Simulation summary

PET-OMat-S+D3(BJ) (machine-learned potential) run on CuGa3As2Te2 (space group No. 115), biaxially strained by +1% in the (110) plane, cell otherwise fixed finished: energy difference ΔE with respect to the unstrained lattice = 1.998 meV atom⁻¹, mean in-plane stress σ∥ (positive = tensile) = 1.266 GPa
r2SCAN run on Ga2Se2Te (space group No. 109) (remark: without LO-TO splitting) finished: top zone-centre optical mode = 285 1/cm
PBEsol run on V6WO12 (space group R-3), on the lattice of In6WO12 (remark: doubtful: two programs disagree under PBEsol) finished: highest spin magnetic moment among all atomic sites = 1.544 μB
PET-OMAD-S (machine-learned potential) run on ordered BaMg0.5Cd0.5Ga3 (space group No. 21) finished: bulk elastic modulus = 45 GPa
BLYP run on LaYCu2Al6 (space group Amm2), on the lattice of LaYCu2In6 finished: calculated energy gap = 0.00 eV
r2SCAN run on TiMn2 (space group No. 139) finished: min. optical phonon freq. at Γ (imag. as negative) = 206.4 1/cm
LDA run on PtN2O2 (space group No. 166), at 2 GPa finished: calculated energy gap = 1.64 eV
HSE06 run on B7N4P3 (space group No. 119) finished: calculated direct gap Eg,dir = 1.671 eV
HSE06 run on PdNiO2 (space group No. 166), biaxially strained by +0.5% in the (0001) plane finished: atomic volume = 10.6 A^3/atom
PBEsol run on PdNi2Ga (space group No. 123), biaxially strained by +1.6% in the (110) plane finished: magnetic moment per atom = 0.19 μ_B/atom
r2SCAN+SOC run on TiW2RuN2 (space group No. 44) finished: calculated energy gap = 0.00 eV
v2-sregTM run on CaNi4O8 (space group No. 166), uniaxial ε_[0001] = -1.5%, ε⊥ = 0 finished: electronic DOS in a window of about ±0.4 eV centered on the Fermi energy = 0.433 states/eV per atom, spin polarization near the Fermi level = 26.52 %, highest spin magnetic moment among all atomic sites = 1.530 μB
PBEsol+SOC run on L1₂-ordered Pt3Ag, biaxially strained by +2.4% in the (001) plane, cell otherwise fixed finished: electronic DOS in a window of about ±0.2 eV centered on the Fermi energy = 1.075 states/eV per atom, mean carrier speed at the Fermi energy = 3.316 10⁵ m/s
r2SCAN+D3(BJ) run on IrSF (space group No. 156) finished: atomic volume = 15.3 A^3/atom
r2SCAN-L run on ordered Ga2Si0.5Ge0.5Te (space group No. 82) finished: hole effective mass (harmonic mean over directions) = 0.128 m₀, ΔH_mix relative to Ga2SiTe (I-42d) and Ga2GeTe (I-42d) = 0.634 meV atom⁻¹
r2SCAN run on Zr6InGa2N3 (space group No. 12) finished: atomic volume = 16.6 A^3/atom
PBEsol run on CdZn5S4Se2 (space group No. 156), at 0.5 GPa finished: calculated direct gap Eg,dir = 1.359 eV
HSE06 run on BaAg2Ge2 (space group No. 139) finished: min. optical phonon freq. at Γ (imag. as negative) = 53.55 1/cm
r2SCAN run on CaScRh2 (space group No. 123), lattice fixed to that of CaYRh2 finished: ρph(300 K) in the ab plane = 4.619 μΩ-cm, 300 K lattice-scattering resistivity along c = 5.002 μΩ-cm, electron-phonon coupling constant λ = 0.111, 300 K electron mean free path = 29.92 nm
optB86b-vdW run on ordered CaZn2Al1.5Ga0.5 (space group No. 21) (remark: doubtful: it includes the strain energy of another functional's geometry) finished: ΔH_mix relative to CaZn2Al2 (I4/mmm) and CaZn2Ga2 (I4/mmm) = -0.252 meV atom⁻¹
PET-MAD-S 1.6 (machine-learned potential) run on AgAu5Zn2 (space group I4/mmm) (remark: without LO-TO splitting) finished: top zone-centre optical mode = 175 1/cm
rVV10 run on MoOBr2I2 (space group No. 12) finished: atomic volume = 28.2 A^3/atom
GAM run on Pt2CuAl (space group No. 139) finished: atomic volume = 14.2 A^3/atom
r2SCAN run on LaZn2GaAl (space group No. 44) finished: E_f = -0.54 eV per atom
PET-MAD-S 1.6 (machine-learned potential) run on Ca3Li2Al (space group No. 123) finished: shear modulus (VRH average) = 15.30 GPa, Hill-averaged Young's modulus = 37.36 GPa, second-order elastic constant C11 = 37.84 GPa, second-order elastic constant C12 = 13.67 GPa, second-order elastic constant C13 = 16.64 GPa, second-order elastic constant C33 = 31.20 GPa
PET-OMat-S (machine-learned potential) run on Cu6MgAl (space group Fm-3m) finished: speed of sound (longitudinal, polycrystalline) = 5.200 km s⁻¹, transverse acoustic velocity vT in polycrystalline form = 2.611 km s⁻¹, ΘD (elastic) = 372.6 K
HSE06 run on YTiO (space group No. 129) finished: E_f = -1.93 eV per atom
AM05 run on LiHg2TlSe2S2 (space group No. 5) (remark: doubtful: it includes the strain energy of another functional's geometry) finished: E_f = -0.38 eV per atom
PBEsol run on Ti2Mn2Ru (space group No. 166) finished: E_f = -0.16 eV per atom
PBEsol run on Au5Cu4 (space group No. 139) finished: electronic DOS in a window of about ±0.2 eV centered on the Fermi energy = 0.276 states/eV per atom
PET-OMAD-S (machine-learned potential) run on ScGe2 (space group No. 63), uniaxial strain ε = +3.6% along [001] (remark: without LO-TO splitting) finished: top zone-centre optical mode = 259 1/cm
PET-OMat-S (machine-learned potential) run on LaYIr2B2N2 (space group P4mm) finished: E_f = -1.15 eV per atom